At the r2SCAN+U level, Ba2Mn2O5 [Imma] (remark: without LO-TO splitting) shows a maximum zone-center phonon frequency (no LO-TO splitting) of 602 cm-1.
According to r2SCAN+rVV10, SrAsSe2F [P4/nmm] (remark: has imaginary modes; without LO-TO splitting) has a maximum zone-center phonon frequency (no LO-TO splitting) of 346 cm-1.